Crystal; Symmetry; Theory; Remark; Magnetic moment [μB per atom]
TbIrSn; P-62m; DFT-r2SCAN; 4f moments left out; 0.00
BaAgSb; P63/mmc; DFT-r2SCAN; -; 0.00
CaY2Pd; Pnma; DFT-r2SCAN; -; 0.12
Si11N12; I-43m; DFT-r2SCAN; -; 0.00
alpha-ZrNI; Pmmn; r²SCAN+rVV10; -; 0.00
Hf4CS; R3m; DFT-r2SCAN; -; 0.00
BaTa2O6; P4/mmm; r²SCAN+rVV10; -; 0.00
RbNi2P2; I4/mmm; DFT-PBE; -; 0.00
Sc3Mg2Hf2Al13; P4mm; DFT-r2SCAN; -; 0.00
LuIrIn; P-62m; DFT-r2SCAN; -; 0.00
Al2BAs2O8(AsO4); C2; DFT-r2SCAN; -; 0.00
RaAl2Ge2; I4/mmm; DFT-r2SCAN; -; 0.00
Th2N2ICl; P4mm; DFT-r2SCAN; -; 0.00
PdGa4; Im-3m; DFT-r2SCAN; -; 0.00
TlCuS; P4/nmm; HSE06+D3; -; 0.00
NaGeI3; R3c; r²SCAN+rVV10; -; 0.00
MgZn2(CO3)3; C2/c; r²SCAN+rVV10; -; 0.00
KCdP; P63/mmc; DFT-r2SCAN; -; 0.00
Rb2B2As2O7; R-3m; DFT-r2SCAN; -; 0.00
LiLaSnSb; P4/nmm; r²SCAN+rVV10; -; 0.00
AgZn2AlSe4; I-42m; r²SCAN+rVV10; -; 0.00
K3CaH5; P4/mbm; DFT-r2SCAN; -; 0.00
B2 VMn; -; DFT-r2SCAN; -; 0.10
K4SiO4; C2/c; DFT-r2SCAN; -; 0.00
Tb2AlC2H; R-3m; DFT-r2SCAN; 4f moments left out; 0.00
Cs3LuAs2; Pccm; r²SCAN+rVV10; -; 0.00
La2CuSi2; Cmcm; DFT-PBEsol; -; 0.00
MgH2F4; Fdd2; DFT-r2SCAN; -; 0.00
DyCoGa5; P4/mmm; DFT-r2SCAN; 4f moments left out; 0.00
Li2SO4; Cmcm; DFT-r2SCAN; -; 0.00
ZrCu4Ga2Al6; Immm; DFT-PBE; -; 0.00
Mg2ZnI6; P-31m; r²SCAN+rVV10; -; 0.00